Calculated properties

crystal & symmetry & system & theory & remark & result & measured \\
\hline
tetragonal CuLiF₂ & P4/mmm, #123 & - & DFT-PBEsol & - & ⟨v_F⟩ 2.061 10⁵ m/s & - \\
hexagonal ZrTaN₂ & P6̄m2, #187 & - & DFT-PBE & doubtful & ⟨v_F⟩ 4.415 10⁵ m/s & - \\
trigonal PtCoFe & P3m1, #156 & - & DFT-PBEsol & - & ⟨v_F⟩ 2.710 10⁵ m/s & - \\
Ni3Al & Fm-3m & - & DFT (LDA) & - & ⟨v_F⟩ 3.243 10⁵ m/s & - \\
trigonal NbTaC & P3m1, #156 & biaxially strained by -3% in the (112̄0) plane & DFT-PBE & doubtful & ⟨v_F⟩ 3.284 10⁵ m/s & - \\
trigonal InPd & P3̄m1, #164 & - & TPSS & doubtful & ⟨v_F⟩ 5.969 10⁵ m/s & - \\
trigonal Pb₂CGe & P3m1, #156 & - & DFT-PBE & doubtful & ⟨v_F⟩ 3.940 10⁵ m/s & - \\
hcp Cd & P63/mmc & - & DFT-PBEsol & doubtful & ⟨v_F⟩ 14.20 10⁵ m/s; isotropic Poisson ratio (VRH) 0.335 & Poisson's ratio = 0.3 (isotropic) \\
hexagonal zirconium(III) nitride & P6₃/mmc, #194 & biaxially strained by +1.6% in the (0001) plane & optB88-vdW & doubtful & ⟨v_F⟩ 4.486 10⁵ m/s & - \\
trigonal InAgOTe & P3m1, #156 & in the unit cell of AgInOSe & DFT-PBE & doubtful & ⟨v_F⟩ 4.698 10⁵ m/s & - \\
AgIn2 & P6/mmm & - & LAK & - & ⟨v_F⟩ 11.54 10⁵ m/s & - \\
tetragonal ZnAgLuPr & P4mm, #99 & - & DFT-PBEsol & - & ⟨v_F⟩ 0.993 10⁵ m/s & - \\
PdPt3 & Pm-3m & +3.6% shear strain between [110] and [001] & DFT-r2SCAN & doubtful & ⟨v_F⟩ 2.944 10⁵ m/s & - \\
ZrS & P63/mmc & - & DFT-PBE & doubtful & ⟨v_F⟩ 3.585 10⁵ m/s & - \\
dhcp Al & P63/mmc & - & DFT-PBEsol & doubtful & ⟨v_F⟩ 13.01 10⁵ m/s & - \\
hcp Ir & P63/mmc & at 20 GPa & TPSS & doubtful & ⟨v_F⟩ 5.636 10⁵ m/s & - \\
TiCoMoAl & F-43m & on the lattice of TiWMoAl & DFT-PBE & doubtful & ⟨v_F⟩ 2.494 10⁵ m/s & - \\
L11 CuNi & - & - & DFT-r2SCAN & - & ⟨v_F⟩ 3.711 10⁵ m/s & - \\
hexagonal Co₂PBr & P6̄m2, #187 & biaxially strained by -0.5% in the (0001) plane & DFT-PBE & - & ⟨v_F⟩ 2.089 10⁵ m/s; E(ε) − E(0) 0.518 meV/atom; mean in-plane stress σ_∥ (positive = tensile) -1.123 GPa & - \\
CsCl-type AgLi & Pm3̄m, #221 & - & DFT (LDA) & doubtful & ⟨v_F⟩ 8.380 10⁵ m/s & - \\
trigonal InCu & P3̄m1, #164 & in the unit cell of AuIn & DFT-PBE & doubtful & ⟨v_F⟩ 8.479 10⁵ m/s & - \\
hexagonal PbPt & - & - & RPBE & doubtful & ⟨v_F⟩ 7.750 10⁵ m/s & - \\
cubic RhMg & Pm3̄m, #221 & in the unit cell of MgAg & DFT-PBE & - & ⟨v_F⟩ 4.735 10⁵ m/s & - \\
hexagonal NiCoPd₂ & P6̄m2, #187 & - & DFT-PBEsol & - & ⟨v_F⟩ 2.558 10⁵ m/s; highest spin magnetic moment among all atomic sites 1.943 Bohr magnetons; Drude plasma energy ħω_p averaged over directions 5.878 eV; ab-plane unscreened plasma frequency 6.080 eV; c-axis Drude plasma frequency 5.452 eV; (ρλ)_avg over directions 6.656 10⁻¹⁶ Ω m² & - \\